Calculated properties

## Cu2Ag (P4/nmm), on the lattice of Cu2Sn
r²SCAN results
⟨dNN⟩: 2.549 Å
mean Ag-site bond distance (CN = 9): 2.769 Å

## As4Se5 (P21/m), on the lattice of As4S5
rVV10 results
⟨dNN⟩: 2.450 Å
mean Se-site bond distance (CN = 2): 2.458 Å

## InYOSe2 (Aem2, No. 39), on the lattice of LaInOSe2
r²SCAN results
⟨dNN⟩: 2.477 Å
mean Y-site bond distance (CN = 4): 2.316 Å

## Mo2TiSi2C5 (R3m, No. 160), +2% biaxial strain in the (0001) plane, other dimensions held
r²SCAN results
⟨dNN⟩: 1.962 Å
minimum first-shell distance around Ti: 2.000 Å
longest center-to-vertex distance in the Ti coordination polyhedron: 2.134 Å

## RuNbCN (Amm2), on the lattice of RuMoCN
r²SCAN results
⟨dNN⟩: 2.082 Å
mean Nb-site bond distance (CN = 6): 2.181 Å

## Al3Rh2Ru (P4/mmm, No. 123), on the lattice of RuCo2Al3
r²SCAN results
⟨dNN⟩: 2.484 Å
mean Rh-site bond distance (CN = 14): 2.670 Å

## wurtzite GaN (P63mc), +2% biaxial strain in the (10-10) plane, other dimensions held
r²SCAN results
⟨dNN⟩: 1.967 Å
minimum first-shell distance around Ga: 1.967 Å
longest center-to-vertex distance in the Ga coordination polyhedron: 1.990 Å

## indium bismuthide (InBi) (P4/nmm, No. 129), +1.5% shear strain between [100] and [001]
GGA-PBEsol results
⟨dNN⟩: 3.119 Å
minimum first-shell distance around In: 3.119 Å
longest center-to-vertex distance in the In coordination polyhedron: 3.849 Å

## ScBaSiF (P4/nmm, No. 129), +1.5% biaxial strain in the (100) plane, other dimensions held
HSE results
⟨dNN⟩: 2.704 Å
minimum first-shell distance around Ba: 2.700 Å
longest center-to-vertex distance in the Ba coordination polyhedron: 2.728 Å

## Zn2BaSi (R-3m, No. 166), on the lattice of BaCu2Si
r²SCAN results
⟨dNN⟩: 2.680 Å
mean Zn-site bond distance (CN = 6): 2.622 Å

## GaAl2As2Bi (Cm, No. 8), on the lattice of GaAl2As2Sb
r²SCAN results
⟨dNN⟩: 2.480 Å
mean Bi-site bond distance (CN = 4): 2.679 Å

## BiSb3P4Se4 (P1), on the lattice of BiSb3P4S4
r2SCAN+D3(BJ) results
⟨dNN⟩: 2.346 Å
mean distance between the Se site and its first-shell neighbors: 2.263 Å

## ZrTiPt2Si2 (P-4m2), -2.4% biaxial strain in the (100) plane, other dimensions held
r²SCAN results
⟨dNN⟩: 2.526 Å
minimum first-shell distance around Pt: 2.491 Å
longest center-to-vertex distance in the Pt coordination polyhedron: 2.614 Å

## AlBAs2 (P-4m2, No. 115), +1.5% biaxial strain in the (001) plane, other dimensions held
HSE results
⟨dNN⟩: 2.264 Å
minimum first-shell distance around B: 2.179 Å
longest center-to-vertex distance in the B coordination polyhedron: 2.180 Å

## Co3Ge (Pm-3m, No. 221)
r²SCAN results
⟨dNN⟩: 2.540 Å
length of lattice vector a: 3.592 Å
mean Co-site bond distance (CN = 12): 2.540 Å

## Cu3SrSO3 (Pm, No. 6)
r²SCAN results
remark: doubtful
⟨dNN⟩: 2.030 Å
length of lattice vector a: 5.649 Å
cell length b: 3.911 Å
cell parameter along the c axis: 6.241 Å
average distance between O and its 3 nearest neighbours: 1.955 Å

## SnZrRa2O6 (Fm-3m, No. 225), +2% biaxial strain in the (001) plane, other dimensions held
r²SCAN results
⟨dNN⟩: 2.298 Å
minimum first-shell distance around Ra: 3.007 Å
longest center-to-vertex distance in the Ra coordination polyhedron: 3.036 Å

## Zn4CaSe4Te (Imm2, No. 44), +3% shear strain between [100] and [010]
r²SCAN results
⟨dNN⟩: 2.530 Å
minimum first-shell distance around Ca: 2.798 Å
longest center-to-vertex distance in the Ca coordination polyhedron: 2.800 Å

## Zr2SSeTe2 (P3m1), +1.6% uniaxial strain along [11-20], other dimensions held
r2SCAN+D3(BJ) results
⟨dNN⟩: 2.777 Å
minimum first-shell distance around S: 2.619 Å
longest center-to-vertex distance in the S coordination polyhedron: 2.627 Å

## Cd3Hg2S5 (R3m, No. 160), on the lattice of Hg2Zn3S5
r²SCAN results
⟨dNN⟩: 2.417 Å
mean Cd-site bond distance (CN = 4): 2.418 Å

## calcium monophosphide (CaP) (C2/m, No. 12), on the lattice of BaP
r²SCAN results
⟨dNN⟩: 2.633 Å
mean Ca-site bond distance (CN = 8): 3.377 Å

## triclinic CaGe2O5, +2% biaxial strain in the (100) plane, other dimensions held
HSE results
⟨dNN⟩: 1.852 Å
minimum first-shell distance around Ge: 1.759 Å
longest center-to-vertex distance in the Ge coordination polyhedron: 1.963 Å

## AlIn2Sb3 (I-4m2, No. 119), on the lattice of In2GaSb3
GGA-PBEsol results
remark: doubtful: a control may not isolate what it is meant to, or may not be quite as described
⟨dNN⟩: 2.747 Å
mean Al-site bond distance (CN = 4): 2.693 Å

## ZnMgTi2Lu4N2 (I4/mmm, No. 139), on the lattice of Sc4Ti2MgZnN2
r²SCAN results
⟨dNN⟩: 2.328 Å
mean Lu-site bond distance (CN = 2): 2.210 Å

## AlZnB4 (P6/mmm, No. 191), on the lattice of MgAlB4
r²SCAN results
⟨dNN⟩: 1.975 Å
mean Zn-site bond distance (CN = 12): 2.492 Å

## Cd2SeTe (P-4m2, No. 115), -2.25% uniaxial strain along [001], other dimensions held
r²SCAN results
⟨dNN⟩: 2.699 Å
minimum first-shell distance around Te: 2.794 Å
longest center-to-vertex distance in the Te coordination polyhedron: 2.794 Å

## Al2Ga3In2P7 (R3m, No. 160), on the lattice of In2Ga3Al2As7
r²SCAN results
⟨dNN⟩: 2.476 Å
mean P-site bond distance (CN = 4): 2.512 Å

## NbTiC2 (Pmm2, No. 25), on the lattice of WNbC2
r²SCAN results
⟨dNN⟩: 2.229 Å
mean Ti-site bond distance (CN = 6): 2.234 Å

## orthorhombic ZnGeN2 (Pna21), +2.25% biaxial strain in the (001) plane, other dimensions held
r²SCAN results
⟨dNN⟩: 1.926 Å
minimum first-shell distance around Ge: 1.874 Å
longest center-to-vertex distance in the Ge coordination polyhedron: 1.892 Å

## Sr3Lu4O9 (R32), on the lattice of Ba3Lu4O9
HSE results
⟨dNN⟩: 2.273 Å
mean distance between the Sr site and its first-shell neighbors: 2.607 Å

## Zn2Ag2Eu (I4/mmm, No. 139), on the lattice of CaAg2Zn2
GGA-PBEsol results
⟨dNN⟩: 2.662 Å
mean Eu-site bond distance (CN = 16): 3.339 Å

## GeSi4C5 (I-4m2), on the lattice of SnSi4C5
r²SCAN results
⟨dNN⟩: 1.937 Å
mean Ge-site bond distance (CN = 4): 1.999 Å